Calculations on ordered Ga₀.₅Al₀.₅O (R3̄m) with r2SCAN yield a mean free path above which phonons carry half of the heat at 300 K (Boltzmann transport, r²SCAN) of 40.1 nm and a τ_4ph⁻¹/τ_tot⁻¹ for heat-carrying modes (r2SCAN-BTE, T = 300 K) of 14.0 %. With r2SCAN, we obtain for Ca₄MgSn₃ (I4/mcm) a calculated energy gap of 0.00 eV.